First-principles data

gaseous SiH(NH2), name: amidohydridosilicon
functional: binary-encounter-Bethe (BEB) theory on Hartree-Fock orbitals with an ωB97M-V threshold
remark: not checked against measurements
total electron-impact ionization cross section Q_ion(10 eV): 0.326 Å²
total electron-impact ionization cross section Q_ion(12 eV): 0.889 Å²
total electron-impact ionization cross section Q_ion(15 eV): 1.89 Å²
total electron-impact ionization cross section Q_ion(20 eV): 3.35 Å²
total electron-impact ionization cross section Q_ion(30 eV): 5.29 Å²
total electron-impact ionization cross section Q_ion(50 eV): 6.53 Å²